DFT results

Q: What does r2SCAN+rVV10 give for tetrakis(dimethylamido)hafnium adsorbed on a full inhibitor layer of HCOOH (bound by HCOOH + NH2* → CHO2* + NH3; 4.3 per nm²), less one molecule per cell, on a-Si3N4 with 4.3 NH2/nm² and 4.3 NH/nm² (in-plane cell area 1.16 nm²) (remark: not checked against measurements; one patch of a glass that a learned potential made; the slab has a lower form)?
A: The molecular E_ads, negative for exothermic adsorption is -1.12 eV.

Q: What does RPBE//r2SCAN+rVV10 give for TiCl4 adsorbed on bare TiN(100) (1.16 nm² cell) (remark: not checked against measurements)?
A: The molecular E_ads, negative for exothermic adsorption is -2.08 eV.